Calculated properties

* BaN6 (Fddd): DFT-PBEsol CBM effective mass 0.80 mₑ
* Zn3SnSe2STe (Cm): DFT-PBEsol CBM effective mass 0.24 mₑ
* RhKSe2 (P-3m1): EV93 CBM effective mass 0.41 mₑ
* CdSiF6 (R-3): r2SCAN+D3(BJ)-ATM CBM effective mass 0.60 mₑ
* Rb2AgTlI4 (P2/m): WC CBM effective mass 0.60 mₑ
* RhNaRb2I4Br2 (C2/m): DFT (r2SCAN) (remark: doubtful) CBM effective mass 0.97 mₑ
* AlInMgTe4 (I-4): mTASK CBM effective mass 0.44 mₑ
* Bi4TeSO12 (C222): PBEsol+D3 CBM effective mass 0.59 mₑ
* SrZn2P2 (P-3m1), at 12 GPa: vdW-DF-C09 (remark: doubtful) CBM effective mass 0.34 mₑ
* Sn3Si5 (P-43m): vdW-DF-cx CBM effective mass 0.17 mₑ
* In5P4Sb (Cm): N12 (remark: doubtful: the gap is so narrow that the bands may be inverted) CBM effective mass 0.04 mₑ
* Mg2TeO5 (Cmcm): DFT-PBEsol CBM effective mass 0.43 mₑ
* Al4As3Sb (R3m): MS-B86bl CBM effective mass 0.33 mₑ
* Zr3Si3N8 (R-3m): DFT-PBEsol CBM effective mass 0.50 mₑ
* Ga2BiLaO6 (R3): DFT (r2SCAN) CBM effective mass 0.48 mₑ
* Li3H3As2 (Pm): N12 CBM effective mass 0.65 mₑ